First-principles data

Q: What does RPBE//r2SCAN+rVV10 give for the reaction Me* → CH2* + H* (ligand's decomposition on a metal; following CH4 → Me* + H) on bare Ru(0001) (1.01 nm² cell) (remark: not checked against measurements)?
A: The reaction energy ΔE is -0.09 eV.

Q: What does optB88-vdW//r2SCAN+rVV10 give for the reaction [C2H5O]* + Hf(NMe2)4 → NMe2* + [C2H5O]Hf(NMe2)3 (Hf(NMe2)4 = tetrakis(dimethylamido)hafnium) at a full inhibitor layer of ethanol (bound by EtOH → C2H5O* + ½ H2; 5.9 per nm²) on bare Mo(110) (1.54 nm² cell) (remark: not checked against measurements)?
A: The energy change of reaction from isolated reactants to adsorbed products is -0.20 eV.